PBEsol on r²SCAN geometries gives an extra Ti atom in amorphous Ru46W28N26 (relaxed from the largest voids, mean over sites) (remark: the same calculation in r2SCAN missed its lab check; a learned potential made the glass; other atoms move most in some hops; some hops don't start from their lowest state; the glass settled further at some sites; single hops understate the barrier to diffusion) a lowest single-hop migration barrier of 1.25 eV and a saddle-point solution energy of the lowest-barrier hop vs. bulk Ti of -0.59 eV.

PBEsol on r²SCAN geometries predicts that an extra Sn atom in amorphous Ir45Ta55 (relaxed from the largest voids, mean over sites) (remark: the same calculation in r2SCAN missed its lab check; a learned potential made the glass; other atoms move most in some hops; single hops understate the barrier to diffusion) has a lowest single-hop migration barrier of 1.52 eV.

RPBE on r²SCAN geometries gives interstitial Pd in amorphous Zr<sub>41</sub>Si<sub>11</sub>N<sub>48</sub> (relaxed from the largest voids, mean over sites) (remark: the same calculation in r2SCAN missed its lab check; a learned potential made the glass; some hops end in hardly any well; some hops don't start from their lowest state; single hops understate the barrier to diffusion) a lowest single-hop migration barrier of 1.16 eV and a saddle-point solution energy of the lowest-barrier hop vs. bulk Pd of 1.14 eV.

r2SCAN predicts that interstitial Sb in amorphous Ti<sub>47</sub>N<sub>33</sub>O<sub>20</sub> (relaxed from the largest voids, mean over sites) (remark: this method missed its lab check; a learned potential made the glass; other atoms move most in some hops; the glass settled further at some sites; single hops understate the barrier to diffusion) has a lowest single-hop migration barrier of 2.54 eV and a saddle-point solution energy of the lowest-barrier hop vs. bulk Sb of 3.10 eV.

PBEsol on r²SCAN geometries gives interstitial V in amorphous Ru<sub>72</sub>B<sub>28</sub> (relaxed from the largest voids, mean over sites) (remark: the same calculation in r2SCAN missed its lab check; a learned potential made the glass; single hops understate the barrier to diffusion) a lowest single-hop migration barrier of 1.78 eV.

RPBE on r²SCAN geometries predicts that an extra V atom in amorphous Ti38B25N37 (relaxed from the largest voids, mean over sites) (remark: the same calculation in r2SCAN missed its lab check; a learned potential made the glass; the glass settled further at some sites; single hops understate the barrier to diffusion) has a lowest single-hop migration barrier of 1.91 eV and a saddle-point solution energy of the lowest-barrier hop vs. bulk V of 1.44 eV.

RPBE on r²SCAN geometries predicts that an extra Re atom in amorphous Ru37Ta37N26 (relaxed from the largest voids, mean over sites) (remark: the same calculation in r2SCAN missed its lab check; a learned potential made the glass; single hops understate the barrier to diffusion) has a lowest single-hop migration barrier of 1.40 eV and a saddle-point solution energy of the lowest-barrier hop vs. bulk Re of 3.01 eV.

r2SCAN predicts that interstitial Y in amorphous Ta<sub>50</sub>N<sub>32</sub>O<sub>18</sub> (relaxed from the largest voids, mean over sites) (remark: this method missed its lab check; a learned potential made the glass; other atoms move most in some hops; single hops understate the barrier to diffusion) has a lowest single-hop migration barrier of 1.98 eV and a saddle-point solution energy of the lowest-barrier hop vs. bulk Y of -0.46 eV.

r2SCAN predicts that an extra Pd atom in amorphous TiB2 (relaxed from the largest voids, mean over sites) (remark: this method missed its lab check; a learned potential made the glass; the glass settled further at some sites; single hops understate the barrier to diffusion) has a lowest single-hop migration barrier of 1.62 eV.

RPBE on r²SCAN geometries gives interstitial Pt in amorphous ZrB<sub>2</sub> (relaxed from the largest voids, mean over sites) (remark: the same calculation in r2SCAN missed its lab check; a learned potential made the glass; single hops understate the barrier to diffusion) a lowest single-hop migration barrier of 2.13 eV and a saddle-point solution energy of the lowest-barrier hop vs. bulk Pt of 1.34 eV.

PBEsol on r²SCAN geometries predicts that interstitial Au in amorphous W<sub>39</sub>Si<sub>23</sub>N<sub>38</sub> (relaxed from the largest voids, mean over sites) (remark: the same calculation in r2SCAN missed its lab check; a learned potential made the glass; the glass settled further at some sites; single hops understate the barrier to diffusion) has a lowest single-hop migration barrier of 2.29 eV and a saddle-point solution energy of the lowest-barrier hop vs. bulk Au of 2.58 eV.

r2SCAN gives interstitial Ga in amorphous Cu<sub>50</sub>Zr<sub>50</sub> (relaxed from the largest voids, mean over sites) (remark: this method missed its lab check; a learned potential made the glass; other atoms move most in some hops; single hops understate the barrier to diffusion) a lowest single-hop migration barrier of 0.80 eV.